Simulation summary

When Ni2SnY2 (Immm, #71) is calculated with r2SCAN, from the Fermi surface, the average plasma frequency is 3.59 eV.
We ran r2SCAN+D4 on ClF4NO2 (I4/mcm, #140) and found that its ΔHf is -0.56 eV per atom.
When I3Pt (C2/c, #15) is calculated with r2SCAN+rVV10, the magnetization M is 0.00 μB/atom.
In the lab, GeHfTe4 (Cmc21) shows a density of 7.35 g/cm³ (orthorhombic, 113 K, X-ray density). We ran r2SCAN+D4 on GeHfTe4 (Cmc21, #36) and found that its calculated density is 7.00 g/cm3.
We ran r2SCAN+rVV10 on CaO6V2 (C2/m, #12) and found that its calculated E_gap is 3.16 eV.
When PZr3 (Pnma, #62) is calculated with PBEsol, Reuss's bound at 300 K, the bulk modulus in the Reuss approximation at 300 K calculated with the PBEsol functional is 126.3 GPa.
When SrBiO2Cl (I4mm) is calculated with HSE06, the magnetization M is 0.00 μB/atom.
When AsHgPt5 (P4/mmm, #123) is calculated with r2SCAN, the cell volume per atom is 16.6 Å³ per atom.